Simulation summary

Compound, Space group, Method, Net magnetic moment [μB/atom]
CoPtPd5, R3m, PBEsol, 0.44
trigonal MnTe2, P-3m1, r2SCAN, 1.05